Computed values

compound & space group & method & net magnetic moment [μB per atom] \\
\hline
AlBiFe2O6 & R3, #146 & r2SCAN+rVV10 & 0.60 \\